Task: estimate the r2SCAN result for Au4Al [P213].
Answer: average Bader charge of Au -0.49 e and average Bader charge of Al 1.98 e

Task: estimate the r2SCAN result for MgAgZn4 [F-43m].
Answer: average Bader charge of Mg 1.59 e, average Bader charge of Ag -0.44 e and average Bader charge of Zn -0.29 e

Task: estimate the r2SCAN result for Au<sub>3</sub>Ir<sub>3</sub>La<sub>8</sub>N [R-3m].
Answer: average Bader charge of La 1.46 e, average Bader charge of Ir -1.92 e, average Bader charge of Au -1.38 e and average Bader charge of N -1.80 e

Q: What does r2SCAN give for Ag<sub>9</sub>Al<sub>2</sub>Ba<sub>3</sub> [Immm]?
A: The average Bader charge of Ba is 1.26 e, the average Bader charge of Ag is -0.58 e and the average Bader charge of Al is 0.72 e.

Q: What does r2SCAN+rVV10 give for Cs<sub>2</sub>P<sub>2</sub>S<sub>7</sub>Y [C2]?
A: The average Bader charge of Cs is 0.83 e, the average Bader charge of Y is 2.06 e, the average Bader charge of P is 1.50 e and the average Bader charge of S is -0.96 e.

Q: What does r2SCAN give for CeP7 [P21/c]?
A: The average Bader charge of Ce is 1.76 e and the average Bader charge of P is -0.25 e.

Task: estimate the r2SCAN result for Cs2LiLa(BO3)2 [Pbcm].
Answer: average Bader charge of Cs 0.86 e, average Bader charge of Li 0.90 e, average Bader charge of La 2.20 e, average Bader charge of B 2.38 e and average Bader charge of O -1.59 e

Q: What does r2SCAN+U give for Ba<sub>2</sub>CuF<sub>14</sub>MgNi<sub>2</sub> [P-1]?
A: The average Bader charge of Ba is 1.77 e, the average Bader charge of Cu is 1.70 e, the average Bader charge of Mg is 1.81 e, the average Bader charge of Ni is 1.64 e and the average Bader charge of F is -0.74 e.

Task: estimate the r2SCAN result for AsClHg<sub>3</sub>O<sub>4</sub> [P2<sub>1</sub>3].
Answer: average Bader charge of Hg 0.81 e, average Bader charge of As 2.78 e, average Bader charge of O -1.16 e and average Bader charge of Cl -0.60 e

Q: What does r2SCAN give for BrCu<sub>6</sub>PS<sub>5</sub> [R3c]?
A: The average Bader charge of Cu is 0.52 e, the average Bader charge of P is 1.35 e, the average Bader charge of S is -0.78 e and the average Bader charge of Br is -0.60 e.

Q: What does r2SCAN+rVV10 give for C<sub>13</sub>H<sub>10</sub>Cl<sub>2</sub>N<sub>2</sub>O [C2/c]?
A: The average Bader charge of C is 0.22 e, the average Bader charge of H is 0.16 e, the average Bader charge of O is -1.29 e, the average Bader charge of N is -1.33 e and the average Bader charge of Cl is -0.25 e.

Task: estimate the r2SCAN result for CHf<sub>3</sub>Si [Cmcm].
Answer: average Bader charge of Hf 1.40 e, average Bader charge of Si -1.93 e and average Bader charge of C -2.26 e